DFT results

Crystal  System  Theory  Remark  Result
near-interface Si dangling bond with three Si neighbours in HfO$_{2}$/SiO$_{2}$/Si(001)  0.4 Å into the Si from interface 1, the upper (001) face of Si against SiO2, total charge +1, reaction: Si-H + H on an anion → bare Si + H2  HISS  one path at one site in one model; the same calculation in HSE06 missed its lab check  saddle-point energy measured from the separated neutral dangling bond, H$_{2}$ in vacuum and a hole at the valence band maximum of silicon 0.72 eV
silicon dangling bond with two Si neighbors and one O neighbor, near the interface between Si(001) and HfO$_{2}$  0.6 Å into the Si from interface 2, the lower (001) face of Si against HfO2, total charge +1, reaction: Si-H + H on an anion → bare Si + H2  HISS  one path at one site in one model; the same calculation in HSE06 missed its lab check  saddle-point energy measured from the separated neutral dangling bond, H$_{2}$ in vacuum and a hole at the valence band maximum of silicon -0.40 eV; final-state energy relative to the isolated neutral dangling bond, gas-phase H$_{2}$ and a hole at the Si VBM -0.51 eV